Computed values

With optB88-vdW//rev-vdW-DF2, we obtain for the reaction Ni(CH2CHCH2)(Cp)* → Ni(CH2CHCH2)* + (Cp)* on Si-terminated NiSi2(111) precovered with 5.2 CH2CHCH2 per nm² (1.15 nm² cell) (remark: the same calculation in rev-vdW-DF2 missed its lab check on clean surfaces' barriers; the surface itself rearranges; the layer rearranges into a lower form than its reference; counts from the reactant's rearranged layer; the top may be too high, as its layer is in a higher form than the reactant's; the search may have missed a lower arrangement of the layer; a lower path may have been missed; only an estimate, as no saddle converged) an intrinsic activation energy of the surface step, from the adsorbed reactant of 4.22 eV.
Calculations on the reaction Al(dmap)Cl2* → Al(dmap)Cl* + Cl* on Al-terminated NiAl(100) (dmap: 1-dimethylamino-2-propoxide) with rev-vdW-DF2 (remark: this method missed its lab check) yield an intrinsic activation energy of the surface step, from the adsorbed reactant of 0.06 eV and an apparent activation barrier, referenced to the gas-phase reactant of -2.56 eV.
Calculations on the surface reaction CHCHCHCHCCHCH_ads → CHCHCCHCHCHC_ads + H_ads on single-crystal Rh(100) with r²SCAN+rVV10//rev-vdW-DF2 (remark: the same calculation in rev-vdW-DF2 missed its lab check) yield an intrinsic activation energy of the surface step, from the adsorbed reactant of 0.55 eV.
With optB88-vdW//rev-vdW-DF2, we obtain for the reaction SiH$_{3}$N(CH$_{3}$)$_{2}$* → N(CH$_{3}$)$_{2}$* + SiH$_{3}$* on Co/Si-terminated CoSi(100) precovered with 4.3 PF$_{3}$ per nm² (1.17 nm² cell) (remark: the same calculation in rev-vdW-DF2 missed its lab check on clean surfaces' barriers; an adsorbed state may be short-lived; only an estimate, as no saddle converged) an intrinsic activation energy of the surface step, from the adsorbed reactant of 2.22 eV.